crystal, space group, theory, states at the Fermi level [per eV per atom]
tetragonal CaIrAl₅, P4/mmm, r2SCAN meta-GGA, 0.28